| crystal | symmetry | case | functional | remark | ΔE_NH3* (r2SCAN) [eV] |
|---|---|---|---|---|---|
| Ni14Pd2B | I4/mmm | (111) surface, slab: large | r²SCAN | - | -1.38 |
| ZrVGe(001) surface | P4/nmm | - | r²SCAN | - | -1.02 |
| AcRh2Ge | Cmcm | slab: large | r²SCAN | - | -0.92 |
| Ni3IrPt6B(010) surface | Cmcm | slab: large | r²SCAN | - | -1.42 |
| Ag2AuF | R3m | - | r²SCAN | −0.80 eV on another face | -1.50 |
| Ni13Pd3B | R-3m | (0001) surface, slab: large | r²SCAN | - | -1.45 |